## hexagonal La2O3 [P-3m1], Zn on La's site, charge -2, spin 1/2, about Cs symmetry, nucleus: La with 7 O at 2.34 to 2.76 Å, 6.16 Å from the atom with the most spin
DFT-HSE06 results
remark: this charge is never the stable one; the isotropic part lacks core polarization
smallest-magnitude principal value of the HFC tensor A(¹³⁹La): 30.3 MHz
middle eigenvalue of the ¹³⁹La hyperfine interaction tensor (ordered by absolute value): 30.3 MHz
¹³⁹La A-tensor principal component (largest in magnitude): 30.9 MHz